interstitial oxygen in amorphous indium gallium zinc oxide (In:Ga:Zn = 1:1:4) (site-averaged) was studied in HISS (remark: a learned potential made the glass; not checked against measurements; it may sooner change its charge at most sites; a lower hop is often missed), where its lowest single-hop barrier (charge 0, the O-O bond passes to another pair of O) equals 1.71 eV.
interstitial fluorine in amorphous gallium zinc oxide (Ga:Zn = 1:1) (mean over 4 sites with 3 Zn around the defect's anion) was studied in HSE06 (remark: a learned potential made the glass; not checked against measurements; a lower hop is often missed; one hop doesn't show how mobile it is), where its lowest single-hop barrier (charge -1, F moves to another place) equals 0.91 eV.